Simulation summary

Crystal; Space group; Case; Functional; DOS within ~0.4 eV of EF [states/eV per atom]
VCo3; P63/mmc; -3% biaxial strain in the (10-10) plane; mBEEF; 0.698
ordered Sn1.5Si2.5GeC3; P3m1; +0.8% (0001) biaxial strain; r2SCAN meta-GGA; 0.107